Y$_2$CrB$_6$C$_4$ [Pbam] by DFT-PBE => a-axis lattice constant 5.694 angstrom, unit-cell edge length b 11.32 angstrom, c-axis lattice parameter 3.753 angstrom
K2NiF4-type Sr$_2$ZrO$_4$ by DFT-r2SCAN => a-axis lattice constant 4.123 angstrom, c-axis lattice parameter 12.78 angstrom, volumetric mass density 5.051 g/cc, average nearest-neighbor distance 2.172 angstrom, shortest bond length from Zr to its first coordination sphere 2.061 angstrom, maximum distance from Zr to its first-shell neighbors 2.110 angstrom
ScInN2 [R-3m] by DFT-PBEsol => a-axis lattice constant 3.234 angstrom, c-axis lattice parameter 31.38 angstrom, volumetric mass density 6.584 g/cc, average nearest-neighbor distance 2.266 angstrom
ScInO3 [R3c], +2.4% biaxial strain in the (0001) plane by DFT-PBEsol => a-axis lattice constant 5.529 angstrom, c-axis lattice parameter 14.07 angstrom, volumetric mass density 5.558 g/cc, average nearest-neighbor distance 2.100 angstrom, shortest bond length from Sc to its first coordination sphere 2.089 angstrom, maximum distance from Sc to its first-shell neighbors 2.200 angstrom
VSnSe4, sheet, +0.5% uniaxial strain in its plane, at right angles to a shortest lattice vector by DFT-PBEsol => a-axis lattice constant 3.475 angstrom, unit-cell edge length b 6.598 angstrom, average nearest-neighbor distance 2.526 angstrom, geometric thickness (center to center of the outermost atoms) 3.112 angstrom, shortest bond length from Se to its first coordination sphere 2.476 angstrom, maximum distance from Se to its first-shell neighbors 2.724 angstrom
Ni$_3$Cu$_5$ [Cm], +0.75% biaxial strain in the (001) plane by DFT-PBEsol => a-axis lattice constant 7.935 angstrom, unit-cell edge length b 3.565 angstrom, c-axis lattice parameter 6.986 angstrom, volumetric mass density 9.270 g/cc, average nearest-neighbor distance 2.462 angstrom, shortest bond length from Cu to its first coordination sphere 2.466 angstrom
indium(III) antimonide [Pmmn], +0.5% biaxial strain in the (100) plane by DFT-PBE => a-axis lattice constant 4.303 angstrom, unit-cell edge length b 6.072 angstrom, c-axis lattice parameter 4.451 angstrom, volumetric mass density 6.757 g/cc, average nearest-neighbor distance 3.061 angstrom, shortest bond length from Sb to its first coordination sphere 3.061 angstrom; vs lab value: unstrained InSb (cubic -43m, F-43m): density 5.77 g/cm³
SnGe$_5$N$_8$ [I-4] by DFT-PBEsol => a-axis lattice constant 6.902 angstrom, c-axis lattice parameter 6.970 angstrom, volumetric mass density 5.939 g/cc, average nearest-neighbor distance 1.855 angstrom